a 2-atom Bi cluster on monolayer 1T-PtSe2, lowest flat-lying form | r²SCAN+rVV10 | shortest Bi-Bi distance within the cluster 2.76 Å | shortest distance to a surface Se atom 2.78 Å | net Bader charge on the cluster 0.41 e | net Hirshfeld spin moment on the cluster 0.0 μB | adhesion energy against the free cluster frozen in this shape (positive if bound) 0.69 eV